Computed values

Calculations on a (10-10)-oriented trigonal Ti₄Al₂CN surface in #164 (Al (out of Ti₂Al) termination above 2 Ti (out of Ti₂Al) and CN) with r2SCAN meta-GGA yield an outer atoms move out from slab middle (Al) of -0.31 Å. Calculations on the (001) surface of Sr3Fe2WO9 in C2/m (ending in half a plane of Fe2O2 over O) with r²SCAN+U yield an outer atoms move out from slab middle (Fe) of -0.20 Å and an outer atoms move out from slab middle (O) of 0.09 Å. With r2SCAN meta-GGA, we obtain for a (2-1-19)-oriented rhombohedral CuAsO₃ surface in #148 (CuAsO₂ (out of Cu₂As₂O₅) termination above O) an outer atoms move out from slab middle (Cu) of -0.07 Å and an outer atoms move out from slab middle (As) of -0.16 Å. With r2SCAN meta-GGA, we obtain for the (110) surface of GdCu4In in F-43m (ending in half a plane of Cu over GdCu2In) an outer atoms move out from slab middle (Cu) of -0.33 Å. With r²SCAN+rVV10, we obtain for a (10-1)-oriented monoclinic Ba₂SnTe₂Se₂ surface in #11 (Ba termination above Te) an outer atoms move out from slab middle (Ba) of -0.25 Å. With r²SCAN+rVV10, we obtain for a (001)-oriented orthorhombic La₅Si₂P₂ surface in #64 (2 La termination above Si) an outer atoms move out from slab middle (La) of -0.21 Å. With r2SCAN meta-GGA, we obtain for a (110)-oriented tetragonal Co₄Si surface in #87 (a half layer of Si termination above Co) an outer atoms move out from slab middle (Si) of -0.24 Å. Calculations on a (10-10)-oriented hexagonal Ti₅Ga₃ surface in #193 (Ga termination above Ti) with r2SCAN meta-GGA yield an outer atoms move out from slab middle (Ga) of 0.04 Å.